With r2SCAN+rVV10, we obtain for cubic Zn3CoTe4 in No. 215 a maximum local magnetic moment of 2.31 μB, a saturation magnetization of 0.00 T and an E(lowest non-FM order) − E(FM) of -42 meV per magnetic atom.
With r2SCAN with the gap of HSE06, with independent particles, we obtain for monoclinic RbGaS2 in No. 15 an extinction coefficient k of the film at 193 nm of 1.11 and a n_film(193 nm) of 2.56.
With r2SCAN meta-GGA, we obtain for cubic TiMoRe2 in No. 225 a shear modulus G of 147 GPa and a Young modulus of 377 GPa.
With HSEsol, we obtain for rhombohedral MgAl2Se4 in No. 166 a total magnetic moment per atom of 0.0 Bohr magnetons per atom.